First-principles data

We ran WC on Li(Si) (9-fold site) in Pt2Si [No. 157] (sublattice concentration 1/9) (remark: doubtful: it includes the strain energy of another functional's geometry) and found that its energy of substitution is 1.23 eV.
We ran BEEF-vdW on Lu(Sn) in A15 SnTa3 (sublattice concentration 1/8) and found that its energy of substitution is 1.36 eV.
When La(Y) in orthorhombic perovskite ScYO3 (sublattice concentration 1/8) is calculated with PBEsol, the energy of substitution is 0.34 eV.
When Hf(Mo) in D019 Co3Mo (sublattice concentration 1/6) is calculated with MS-B86bl (remark: doubtful: it includes the strain energy of another functional's geometry), the energy of substitution is -1.10 eV.
We ran r2SCAN+D3(BJ) on O(C) in beta-Mn-type Al2Mo3C (sublattice concentration 1/4) and found that its energy of substitution is -1.51 eV.
When In(Ag) in Ag (sublattice concentration 1/27) is calculated with PET-OMat-S (machine-learned potential), the energy of substitution is -0.41 eV.
When Sb(Ta) in Ta2MgO6 [No. 136] (sublattice concentration 1/8) is calculated with LDA (remark: doubtful: it includes the strain energy of another functional's geometry), the energy of substitution is 4.98 eV.
When Te(Br) in PdSe6Br2 [No. 2] (sublattice concentration 1/6) is calculated with HSE06+D3(BJ) (remark: doubtful: it includes the strain energy of another functional's geometry), the energy of substitution is 1.34 eV.
We ran optB88-vdW on Ga(Sn) (site 2 of 2) in Sn3Si5 [No. 115] (sublattice concentration 1/12) (remark: doubtful: it includes the strain energy of another functional's geometry) and found that its energy of substitution is -0.11 eV.
We ran HSE06 on Zr substituting for Nb (site 3 of 5) in Nb14VSn [P4/mmm] (1 in 28) (remark: doubtful: it includes the strain energy of another functional's geometry) and found that its energy of substitution is 0.36 eV.
When Sb substituting for Ge in Sc2V2GeSi [P4mm] (1 in 4) is calculated with r2SCAN, the energy of substitution is 0.34 eV.
We ran PBEsol on Cl substituting for C in rock-salt TiC [Fm-3m] (1 in 27) (remark: doubtful) and found that its energy of substitution is 0.36 eV.
We ran optB86b-vdW on Te(Cd) in chalcopyrite SnCdAs2 (sublattice concentration 1/8) (remark: doubtful: it includes the strain energy of another functional's geometry) and found that its energy of substitution is 1.71 eV.
When Co(Cu) (site 2 of 2) in enargite-type Cu3PSe4 (sublattice concentration 1/12) is calculated with PBEsol, the energy of substitution is 0.68 eV.
We ran AM05 on Au(Hg) in HgCd2Mg3S6 [No. 156] (sublattice concentration 1/4) (remark: doubtful: it includes the strain energy of another functional's geometry) and found that its energy of substitution is 1.22 eV.
We ran r2SCAN on Se(S) (next to 2 Hg and 2 Zn) in Zn2Hg3MgS6 [No. 8] (sublattice concentration 1/18) and found that its energy of substitution is 0.14 eV.